Calculated properties

monoclinic Ca₃Cd₂As₄ (C2/m, #12) | DFT-HSE06 | computed band gap 0.00 eV
rhombohedral GaAl₄N₂P₃ (R3m, #160), (101̄0) in-plane biaxial strain of +1.6%, no out-of-plane cell relaxation | DFT (LDA) | computed band gap 0.00 eV
rhombohedral Hf₂VS₆ (R3̄, #148), -3% equibiaxial strain in (0001) | rev-vdW-DF2 | net spin moment 0.11 μB/atom
tetragonal MnCoZrSi₂ (I4̄m2, #119) | HSE12s | D(E) averaged from about 0.2 eV below to about 0.2 eV above EF 0.206 states/eV per atom | spin polarisation of the electronic states near the Fermi level 17.27 % | max. atomic spin moment ms 3.625 μB
rhombohedral LaH₂I (R3̄m, #166) | rev-vdW-DF2 | conduction-band effective mass 2.11 m₀
orthorhombic BaCaZn₄As₄ (Cmmm, #65) | DFT-PBEsol | V/N 21.2 Å³/atom
monoclinic K₂PuCl₆ (C2/m, #12) | DFT-PBEsol | net spin moment 0.44 μB/atom
monoclinic SrZn₂YTe₄ (P2/m, #10) | MACE-MPA-0 (machine-learned potential) (remark: without LO-TO splitting) | maximum zone-center phonon frequency (no LO-TO splitting) 150 cm^-1
tetragonal MnRuSi₄ (P4/mmm, #123) | MACE-MPA-0 (machine-learned potential) | formation energy from the elements -0.39 eV/atom
rhombohedral HgSbP (R3m, #160) | DFT (LDA) | formation energy from the elements 0.17 eV/atom
rhombohedral NbSn (R3̄m, #166) | DFT-r2SCAN | V/N 20.1 Å³/atom
RhO2 (R-3m) | r2SCAN+D3(BJ) | crystal density 6.533 g/cm^3 | average nearest-neighbour interatomic distance 1.990 angstrom | lattice parameter a 3.053 angstrom | lattice constant c 12.74 angstrom | Rh-site bond length averaged over the 6 nearest neighbours 1.990 angstrom [experiment: RhO2 (P42/mnm): density 7.2 g/cm³]